Simulation summary

When rubidium hexafluorobromate in R-3m is calculated with vdW-DF (remark: doubtful: the result may owe much to the strain of another method's geometry), the average electron effective mass is 3.38 m0.
We ran HISS on Na3Sr3La3OF17 in P1 and found that its computed HOMO-LUMO gap is 5.240 eV and its highest spin moment of any atom is 0.914 μB.
We ran HSE06 on the (0 0 1) surface plane of beryllium diphosphide in P2_1/c (3.4 Å thin film) and found that its conduction band minimum below the vacuum level is 4.41 eV.
When a neutral manganese-site vacancy in MnCl2Br2 in P-1 (30-atom cell, chemical potentials of the pure elements) is calculated with PET-OMat-S (machine-learned potential) (remark: doubtful: it includes the strain energy of another functional's geometry), the E_f is 3.51 eV.
We ran HISS on Cu4Zn2Sn2TeS5Se2 in P1 (dopants close together) and found that its computed max. energy gap near EF is 1.454 eV and its computed HOMO-LUMO gap is 1.454 eV.
When the neutral germanium self-interstitial in AcMoGeO6 in P312 (simulation box of 27 atoms) is calculated with PBEsol (remark: doubtful), the maximum host-atom displacement is 0.612 Å.
We ran TM on AlInGe2O7 in Imma and found that its cell volume per atom is 9.9 A^3/atom.
When Be2SnSiP4 in I-4 is calculated with PET-OMat-S+D3(BJ) (machine-learned potential) (remark: without LO-TO splitting), the ω_max(Γ) is 639 cm⁻¹.
We ran WC on RbCo3O6 in C2/m and found that its electronic DOS in a window of about ±0.2 eV centered on the Fermi energy is 0.694 states/eV per atom, its spin polarisation near the Fermi level is -82.46 % and its highest spin moment of any atom is 0.496 μB.
We ran rVV10 on a sheet of ZrSn2S5Se in Cm (1 layer) and found that its conduction band minimum below the vacuum level is 5.80 eV.
We ran BLYP on the (0 0 1) surface plane of Mn2Pd3 in I4/mmm (15.5 Å thin film) (remark: not the ground state; doubtful: it includes the strain energy of another functional's geometry) and found that its surface energy γ is 0.85 J/m².
As measured, undoped Ag2CO3 (monoclinic, P21/m) has a band gap of 2.5 eV. We ran HSE06 on a bismuth-on-silver substitution in monoclinic silver carbonate (on 1 of 12 sublattice sites) and found that its computed max. energy gap near EF is 1.683 eV and its computed HOMO-LUMO gap is 1.683 eV.